When MgIrZn [C2/m] is calculated with LDA, the N(E) within ~0.4 eV of EF is 0.537 states/eV per atom.

We ran PBEsol+D3(BJ) on Au [Fm-3m] and found that its N(E) within ~0.4 eV of EF is 0.290 states/eV per atom.

When A15 Nb3Sn [Pm-3n] is calculated with LAK, the N(E) within ~0.4 eV of EF is 1.112 states/eV per atom.

We ran optB88-vdW on a substitutional Re impurity at the Sn site in ζ′-Au5Sn (site fraction 1/4) and found that its N(E) within ~0.4 eV of EF is 0.438 states/eV per atom.

We ran r2SCAN on Sn substituting for Ta (site 3 of 4) in Ta4Nb2VC7 [R3m] (8.33% Sn) and found that its N(E) within ~0.4 eV of EF is 0.349 states/eV per atom.

When CuNi2AlTe4 [I-4] is calculated with PBEsol, the N(E) within ~0.4 eV of EF is 0.715 states/eV per atom and the ΔE_mix vs. I-42m Cu3AlTe4 and I-42m Ni3AlTe4 is 4.860 meV per atom.

We ran HSE06 on In substituting for Sn in Ca2Pd4SnSi3 [P-4m2] (1 in 4) and found that its N(E) within ~0.4 eV of EF is 0.371 states/eV per atom.

When CoZnSb [F-43m] is calculated with r2SCAN, the N(E) within ~0.4 eV of EF is 0.724 states/eV per atom.

We ran HSEsol on Hf3NiGe2 [Pnma] and found that its N(E) within ~0.4 eV of EF is 0.405 states/eV per atom.

When NbMnPt14 [P4/mmm] is calculated with PBEsol, the N(E) within ~0.4 eV of EF is 1.024 states/eV per atom, the spin polarization near the Fermi level is 9.27 % and the maximum atom-resolved spin moment is 3.698 μ_B.

When Y10Sn3As3 [P-62m] is calculated with LDA, the N(E) within ~0.4 eV of EF is 0.758 states/eV per atom.

When ZrVCo [Imma] is calculated with LDA, the N(E) within ~0.4 eV of EF is 1.155 states/eV per atom.